Computed values

Calculations on the band of the bend of SiH bonded to C and two Cl (2 modes per cell) at the reacting site after the step SiH2Cl2(g) → SiHCl2* + H* (at the two atoms of one dimer (bare Si and bare C)) on (2×1) reconstruction of clean Si(001) (2.4 nm² cell) with PBEsol (remark: the product may have lower forms) yield a harmonic band position averaged over modes with intensities as weights of 752 cm⁻¹. With transition-state theory on HSE06-D3(BJ)//r2SCAN+rVV10, we obtain for the reaction O-H* + Ru(tmm)(CO)3 → O-Ru(CO)3(tmm·H)* (Ru(tmm)(CO)3 = tricarbonyl(trimethylenemethane)ruthenium) at a full inhibitor layer of (dimethylamino)trimethylsilane (bound by SiMe3(NMe2) + H* → SiC3H9* + C2H7N; 2.5 per nm²) on OH-terminated amorphous HfO2 (6.7 OH nm⁻²) (1.19 nm² cell, gas at 10 Pa) (remark: not checked against measurements; from a constrained structure, not a true saddle; one patch of a glass that a learned potential made; the product can fall back, so it assumes a further step that takes 1 s; with estimated vibrations) a lg(r_net / s⁻¹) per site, competing pathways excluded, T = 150 °C of -22.0, a lg(r_net / s⁻¹) per site, competing pathways excluded, T = 250 °C of -20.5 and a lg(r_net / s⁻¹) per site, competing pathways excluded, T = 350 °C of -19.6. Calculations on a freestanding [2-1-10]-oriented nanowire, 1.51 nm in diameter, of Ru (P6_3/mmc) (36 atoms per repeat) with RPBE on rescaled r2SCAN geometries (remark: not checked against measurements) yield an energy ΔE above the bulk crystalline phase (T = 0 K) of 0.631 eV atom⁻¹ and an excess energy per unit nominal surface area at 0 K of 2.77 J/m^2. Calculations on the gas-phase ion-pair formation e⁻ + TeH(OSiMe3) → TeH⁻ + OSiMe3⁺ (rearranged) + e⁻ with PBE0-D3(BJ)//ωB97X-D3(BJ) (remark: not checked against measurements) yield a thermochemical reaction threshold ΔE(0 K) of 6.58 eV. Calculations on the reaction Si-N + H2O → Si-OH + H-N of one molecule with one Si-N bond in non-crystalline Hf2Si2O5N2 (at one 1.7 Å bond picked as typical, with the attacked Si bonded to 2 O and 2 N, and the leaving N to 3 Si at angles of 122° and 123° to the bond) with r2SCAN on r2SCAN+rVV10 geometries (remark: barely checked against measurements; a learned potential made the glass; other bonds change too; probably about 0.2 eV too low, to judge by coupled cluster on molecules; the search is unsure in glasses with a metal; the highest of 2 saddles; the attacked bond doesn't fully break; a higher saddle may lie on the way) yield a transition-state energy relative to the gas-phase molecule and pristine glass of 1.47 eV. With optB88-vdW//rev-vdW-DF2, we obtain for scission of surface-bound CH2CHCH into surface-bound C2H2 and CH2 on Cu(111) (remark: not checked against measurements) an energy of reaction with all species adsorbed separately of 1.05 eV. Calculations on polar orthorhombic (Pca21) Hf0.5Zr0.5O2 with Al on 3.12% of the cation sites and F on 1.56% of the anion sites (stress-free, one quasi-random Zr16Hf15AlO63F cell, lowest unconstrained path found for polarization reversal in 32 formula units) with r2SCAN+rVV10 (remark: not checked against measurements) yield an energy barrier for polarization reversal of 46.4 meV per formula unit. With ωB97X-D3(BJ), we obtain for the addition WO2Cl2(g) + SiH2Cl2(g) → WO(SiH2ClO)Cl3(g) an atomic charge of W in the first reactant from Hirshfeld population analysis of 0.78 e, a d(Si–Cl) of the reacting bond in the second reactant of 2.04 Å, a Mayer bond index for the Si-Cl bond that reacts in the second reactant of 1.18 and a Hirshfeld charge on Si in the second reactant of 0.35 e.